Within r2SCAN-L, YAl (Cmcm) (remark: doubtful: it includes the strain energy of another functional's geometry) is found to have an E$_{f}$ of -0.45 eV atom⁻¹.

HgZn$_{4}$S$_{2}$Te$_{3}$ (Cm) was studied in DSH, where its calculated largest gap near E$_{F}$ equals 1.546 eV and its calculated gap between the highest occupied and lowest unoccupied levels equals 1.546 eV.

The (110) facet of Ti$_{3}$AlO (Cmcm) (5.8-Å-thick slab) was studied in MS-B86bl, where its calculated E$_{g}$ equals 0.00 eV.

The (0001) facet of Ni$_{2}$Se$_{3}$ (R$\bar{3}$c) (5.2-Å-thick slab) was studied in r²SCAN, where its average DOS within approximately ±0.4 eV of the Fermi level equals 0.598 states/eV per atom, its near-E$_{F}$ spin polarization equals -27.99 % and its largest atomic spin magnetic moment equals 0.963 μB.